DFT results

HSE06 gives an O vacancy near the interface of SiO2 on GaN(1-100) (5.4 Å into the amorphous SiO2 from interface 1, at a site bonded to 2 Si) (remark: one site in one model; this method missed its lab check) an isotropic Si-29 hyperfine coupling of the atom with the most spin (charge state +1) of -320.1 MHz.
HSE06 ΔSCF on r²SCAN+rVV10 geometries gives a C atom (in C4H13N2O3Si; bonded to 3 H and N; one of 3 alike) of the adsorbed product of the step O-SiH(NMe2)2* + O3 → O-SiH(NMe2)(NMeCH2-OOOH)* (earlier: SiH(NMe2)3 binds at O-H and loses NMe2 as HNMe2) on α-cristobalite SiO2(101) with 4.9 single silanols per nm² (coverage 0.61 per nm²) (remark: not checked against measurements; the product may have lower forms) a core-level C 1s binding-energy shift (relative to C bonded to 3 H and N in gaseous SiH(NMe2)3) of 0.28 eV.
transition-state theory on r²SCAN+rVV10 with RPBE's prefactor predicts that an isolated Ni adatom at the B-type step (triangular microfacet) on Co(0001) (remark: this method missed its lab check on barriers; the prefactor is assumed, and may be tenfold off; only a scale, as the barrier is under 3 kT) has a rate per path of descending the step by exchange (25 °C) of 3.3e+11 s⁻¹, a rate per path of descending the step by exchange (100 °C) of 5e+11 s⁻¹, a rate per path of descending the step by exchange (250 °C) of 8e+11 s⁻¹ and a rate per path of descending the step by exchange (400 °C) of 1e+12 s⁻¹.
HSE06 predicts that Zn substituting for Al near the a-Al$_{2}$O$_{3}$/a-In$_{3}$GaZn$_{2}$O$_{8}$ interface (4-coordinated site (all O) in amorphous Al$_{2}$O$_{3}$, 1.3 Å away from interface 1) (remark: one site in one model; a metastable level; the glass itself may hold the carrier; this method missed its lab check; includes rebonding) has a vertical level above valence band of amorphous In3GaZn2O8 (charge 0 to -1) of 2.22 eV, a relaxation energy after the vertical transition (charge 0 to -1) of 1.31 eV, a vertical level above valence band of amorphous In3GaZn2O8 (charge -1 to 0) of 0.15 eV, a relaxation energy after the vertical transition (charge -1 to 0) of 0.76 eV and a mass-weighted displacement ΔQ between the charge states (0/-1) of 4.9 amu^½ Å.
r²SCAN on HSE06 geometries gives the Ta-Al pair (Ta$_{\mathrm{Hf}}$–Al$_{\mathrm{Hf}}$) in ordered Hf$_{0.5}$Zr$_{0.5}$O$_{2}$ (space group Pc, #7) (polar orthorhombic phase, Hf and Zr in alternate (001) planes, charge -1, spin 1/2, about C1 symmetry, nucleus: Zr with 7 O at 2.08 to 2.29 Å, 3.39 Å from the atom with the most spin) a net spin on the atom (in its Voronoi cell) of 0.016 electrons.
ωB97X-D3(BJ) gives gaseous Zr(NMe2)3(O2CH)⁻ (doublet, anion of: tris(dimethylamido)(formato)zirconium) (remark: the ion is at best metastable) a zero-point energy of 7.217 eV.
HSE06 on r²SCAN+rVV10 geometries gives wurtzite AlN with Ca on 16.7% of the cation sites and Zr on 16.7% of the cation sites ((0001) film at +1% biaxial strain, one quasi-random Al32Ca8Zr8N48 cell, lowest unconstrained path found for polarization reversal in 48 formula units) (remark: not checked against measurements) a switching barrier of 40.1 meV per formula unit.
ωB97X-D3(BJ) predicts that gaseous SbCl2(NHtBu)⁺ (doublet, cation of: (tert-butylamido)dichloroantimony) (remark: the ion is at best metastable) has a Hirshfeld charge on the Sb atom of 0.64 e, a Hirshfeld charge on each Cl atom of -0.08 e, a Hirshfeld charge on the tert-butylamido ligand of 0.52 e, a Hirshfeld spin population on the Sb atom of 0.02, a lowest Hirshfeld spin population on one Cl atom of 0.00 and a highest Hirshfeld spin population on one Cl atom of 0.04.